Calculated properties

* chlorinated α-Al2O3(0001), with 5.1 terminal Cl and 5.1 bridging OH per nm², recoil ejection of AlCl from the surface, kick along the outward normal to the group fragment of 1 Al and 1 Cl as a whole, which has 3 Al-O bonds to the surface and whose Al lies 2.09 Å below the highest atom, 1.37 nm² cell at 0 K, one trajectory after a recoil of 20.64 eV: r2SCAN molecular dynamics kinetic energy of the fragment of 1 Al and 1 Cl along the normal (at 6.78 fs) 18.70 eV, kinetic energy of the fragment of 1 Al and 1 Cl along the normal (at 13.74 fs) 15.01 eV, kinetic energy of the fragment of 1 Al and 1 Cl along the normal (at 21.14 fs) 11.40 eV, kinetic energy of the fragment of 1 Al and 1 Cl along the normal (at 30.76 fs) 7.97 eV, kinetic energy of the fragment of 1 Al and 1 Cl along the normal (at 41.26 fs) 6.60 eV, kinetic energy of the fragment of 1 Al and 1 Cl along the normal (at 53.26 fs) 5.69 eV